Calculated properties

formula & symmetry & method & result \\
\hline
Zn3In & Cmcm & r2SCAN meta-GGA & unscreened plasma energy of free electrons 8.53 eV; least unscreened plasma energy over polarisations 7.60 eV; lowest plasmon 11.54 eV; plasmonic quality −ε1/ε2 at 633 nm 1.0; sunlight absorbed by an opaque piece 16 %; daylight through a 10 nm film 8 % \\
ScNiCuSi2 & I-4m2 & r2SCAN meta-GGA & unscreened plasma energy of free electrons 5.26 eV; least unscreened plasma energy over polarisations 4.71 eV; lowest plasmon 17.70 eV; sunlight absorbed by an opaque piece 44 %; daylight through a 10 nm film 33 %; width of hyperbolic range 0.00 eV \\
Ba5AuBi2O & P4/mmm & r²SCAN+rVV10 & unscreened plasma energy of free electrons 1.63 eV; least unscreened plasma energy over polarisations 0.47 eV; lowest plasmon 7.61 eV; sunlight absorbed by an opaque piece 69 %; daylight through a 10 nm film 48 %; width of hyperbolic range 0.22 eV \\
La4Pt2Au5 & P2/m & r2SCAN meta-GGA & unscreened plasma energy of free electrons 3.49 eV; least unscreened plasma energy over polarisations 3.24 eV; lowest plasmon 10.62 eV; plasmonic quality −ε1/ε2 at 633 nm 0.10; sunlight absorbed by an opaque piece 45 %; daylight through a 10 nm film 38 % \\
tetragonal LaGeSi & I4̄m2 & r2SCAN meta-GGA & unscreened plasma energy of free electrons 4.79 eV; least unscreened plasma energy over polarisations 4.54 eV; lowest plasmon 14.13 eV; plasmonic quality −ε1/ε2 at 633 nm 0.53; sunlight absorbed by an opaque piece 37 %; daylight through a 10 nm film 31 % \\
tetragonal Hf₅TaSi₄ (hafnium tantalum silicide) & P4/m & r2SCAN meta-GGA & unscreened plasma energy of free electrons 3.73 eV; lowest plasmon 18.83 eV; sunlight absorbed by an opaque piece 48 %; daylight through a 10 nm film 26 %; width of hyperbolic range 0.00 eV; mean interband ε2 from 800 to 2500 nm 27 \\
Y5CTe4 & I4 & r²SCAN+rVV10 & unscreened plasma energy of free electrons 3.35 eV; least unscreened plasma energy over polarisations 3.02 eV; lowest plasmon 15.53 eV; sunlight absorbed by an opaque piece 65 %; daylight through a 10 nm film 66 %; width of hyperbolic range 0.00 eV \\
orthorhombic intermetallic Ru₅Rh₇ & Cmmm & r2SCAN meta-GGA & unscreened plasma energy of free electrons 6.66 eV; least unscreened plasma energy over polarisations 6.11 eV; lowest plasmon 9.56 eV; plasmonic quality −ε1/ε2 at 633 nm 0.91; sunlight absorbed by an opaque piece 18 %; daylight through a 10 nm film 8 % \\
orthorhombic intermetallic La₂Ag₄Al₅ & Fmmm & r2SCAN meta-GGA & unscreened plasma energy of free electrons 3.19 eV; least unscreened plasma energy over polarisations 2.61 eV; lowest plasmon 12.24 eV; plasmonic quality −ε1/ε2 at 633 nm 0.08; sunlight absorbed by an opaque piece 41 %; daylight through a 10 nm film 20 % \\
cubic intermetallic Sr₂AgIn & Fm3̄m & r2SCAN meta-GGA & unscreened plasma energy of free electrons 4.27 eV; lowest plasmon 6.91 eV; sunlight absorbed by an opaque piece 39 %; daylight through a 10 nm film 36 %; mean interband ε2 from 800 to 2500 nm 16 \\
hexagonal Y₃Al₄Si₂ (yttrium aluminum silicide) & P6̄2m & r2SCAN meta-GGA & unscreened plasma energy of free electrons 2.32 eV; least unscreened plasma energy over polarisations 2.01 eV; lowest plasmon 15.18 eV; sunlight absorbed by an opaque piece 42 %; daylight through a 10 nm film 15 %; width of hyperbolic range 0.00 eV \\
Sc2In3 & Fdd2 & r2SCAN meta-GGA & unscreened plasma energy of free electrons 3.08 eV; least unscreened plasma energy over polarisations 2.60 eV; lowest plasmon 12.52 eV; plasmonic quality −ε1/ε2 at 633 nm 0.07; sunlight absorbed by an opaque piece 42 %; daylight through a 10 nm film 27 % \\